YInI₄ (C2/m) by rVV10 -> lowest optical phonon at the zone centre (negative if imaginary) 28.72 cm⁻¹
AlN, under uniaxial strain of -0.5% in the [0001] direction by PET-OMat-S (machine-learned potential) -> lowest optical phonon at the zone centre (negative if imaginary) 232.7 cm⁻¹, mean lattice thermal conductivity at 300 K 280.9 W/(m K), lattice thermal conductivity across the c axis at 300 K 288.1 W/(m K), lattice thermal conductivity along the c axis at 300 K 266.5 W/(m K), mean lattice thermal conductivity at 300 K with a single isotope of each element 281.2 W/(m K) [experiment: unstrained AlN (P63mc): thermal conductivity 180 W/(m K) (ceramic, sintered), thermal conductivity 285 W/(m K) (300 K), thermal conductivity 170 W/(m K) (manufacturer's data)]
Zr₄NiCu (P4/mmm) by GGA-PBEsol -> lowest optical phonon at the zone centre (negative if imaginary) 74.15 cm⁻¹
Be₂Cd₂Se₃S (Cm) by r2SCAN+D3(BJ) -> lowest optical phonon at the zone centre (negative if imaginary) 38.50 cm⁻¹, mean electronic relative permittivity 5.982, long-wavelength refractive index (mean over directions) 2.446